DFT results

When β-Si3N4 (P63/m) is calculated with PBE, the calculated band gap is 4.32 eV. In the lab, Si3N4 (amorphous) shows a band gap of 5.0 eV (approximate value).

We ran SCAN on Mo1 Se8 Sn2 W1 (Imm2) (+2.4% strain applied along the [001] axis) and found that its calculated band gap is 0.00 eV.